hexagonal ordered W0.875Mo0.125Se2 (P-6m2), V_W^{×}, 1a site (0, 0, 0), W-rich conditions by r2SCAN+rVV10 -> variation of the total magnetic moment 0.0 μB
cubic TiSiO4 (F-43m), electron self-trapping by r²SCAN -> energy gain of the trapped state over the delocalized state 0.82 eV, level depth from the CBM (E_CBM − E) 1.84 eV, strain energy of the distorted lattice 1.02 eV, migration barrier 0.35 eV